First-principles data

C (Fd-3m, No. 227), point defect Ag_C, total spin moment of 2 μB in the +1 charge state and 3 μB in the 0 charge state | HSE06 (remark: the spin is unsure) | ΔQ (+1/0) 1.03 amu^½ Å | ΔR_max between charge states +1 and 0 0.08 Å
zinc oxide (ZnO), point defect Co_Zn, total spin moment of 4 μB in the +1 charge state and 3 μB in the 0 charge state | HISS | ΔQ (+1/0) 1.36 amu^½ Å | ΔR_max between charge states +1 and 0 0.12 Å
β-Si3N4 (P63/m, No. 176), (C_Si + Ti_Si) complex, total magnetization (μB): 1 for q = -1, 0 for q = -2, metastable minimum for q = -2 | HSE06 (remark: it has rearranged away from the named sites) | ΔQ (-1/-2) 5.32 amu^½ Å | ΔR_max between charge states -1 and -2 0.62 Å
gallium nitride (GaN), (Li_Ga + Mg_Ga) complex, total spin moment of 1 μB in the -2 charge state and 0 μB in the -3 charge state | HSE06 (remark: the pair isn't bound at some charges) | ΔQ (-2/-3) 1.70 amu^½ Å | ΔR_max between charge states -2 and -3 0.21 Å
monoclinic ZrO2 (P21/c, No. 14), point defect Se_O, 3-fold Zr-coordinated O site, mean distance 2.09 Å, total magnetic moment 1 μB for q = +1 and 0 μB for q = 0 | HISS (remark: it has rearranged away from the named sites; one charge is never the lowest (negative U)) | ΔQ (+1/0) 3.15 amu^½ Å | ΔR_max between charge states +1 and 0 0.28 Å
aluminum nitride (AlN), point defect Tc_Al, total spin moment of 2 μB in the +2 charge state and 1 μB in the +1 charge state | DD-r²SCAN | ΔQ (+2/+1) 1.55 amu^½ Å | ΔR_max between charge states +2 and +1 0.13 Å
monoclinic HfO2, (Mg_Hf + Ti_Hf) complex, total spin moment of 1 μB in the -1 charge state and 0 μB in the -2 charge state | DD-r²SCAN (remark: one charge is never the lowest (negative U)) | ΔQ (-1/-2) 3.28 amu^½ Å | ΔR_max between charge states -1 and -2 0.17 Å
Si, (Bi_Si + Pt_Si) complex, total spin moment of 0 μB in the +1 charge state and 1 μB in the 0 charge state | HISS (remark: the spin is unsure) | ΔQ (+1/0) 8.13 amu^½ Å | ΔR_max between charge states +1 and 0 0.39 Å